compound & space group & case & functional & remark & result \\
\hline
ordered Sc$_{0.625}$Al$_{0.375}$N & C2/m, #12 & V$_{Sc}^{×}$ center (site 2 of 3), supercell of 32 atoms & PBEsol & - & calculated largest eigenvalue gap in the neighborhood of the Fermi level 0.650 eV; calculated energy separation between the highest filled and lowest empty states 0.000 eV \\
Cs$_{3}$As$_{2}$I$_{9}$ & P$\bar{3}$m1, #164 & - & r²SCAN & - & ρ 4.590 g cm⁻³; average nearest-neighbour interatomic distance 3.096 angstrom; length of lattice vector a 8.318 angstrom; lattice constant c 10.21 angstrom; mean bond length at the As site for 6-fold coordination 2.899 angstrom \\
ordered Cd$_{0.5}$Zn$_{0.5}$S$_{0.5}$Se$_{0.5}$ & P3m1, #156 & Bi$_{Se}$ center (next to 3 Cd and 1 Zn), 1-in-8 replacement & LDA & doubtful: the moment doesn't fit the electron count, so bands are partly filled on this k-mesh & total spin moment m$_{s}$ of the cell 0.653 Bohr magnetons; largest single-site spin moment (m$_{max}$) 0.133 Bohr magnetons \\
CoNiGeSi & P2$_{1}$, #4 & - & SevenNet-l3i5 (machine-learned potential) & - & shear modulus (VRH average) 47.43 GPa; Hill Young's modulus E$_{H}$ 130.7 GPa \\
Zr$_{4}$CuHg (101) & P4/mmm, #123 & 9.3 Å thin film & PBE & - & near-Fermi-level density of states (DOS, window half-width ≈ 0.2 eV) 1.041 states/eV per atom \\
SnO & Pmn2$_{1}$, #31 & two-dimensional crystal, 3-layer slab & r2SCAN+D3(BJ) & - & average nearest-neighbour interatomic distance 2.122 angstrom; thickness excluding van der Waals radii 14.26 angstrom; average spacing between adjacent layers 5.805 angstrom \\
CdGeN$_{2}$ (11$\bar{2}$0) & P3m1, #156 & 4.9 Å thin film & PBEsol & - & calculated band gap 0.3 eV \\
Hf$_{3}$VN$_{4}$ & R$\bar{3}$m, #166 & - & PBEsol & - & length of lattice vector a 3.132 angstrom; lattice constant c 30.07 angstrom \\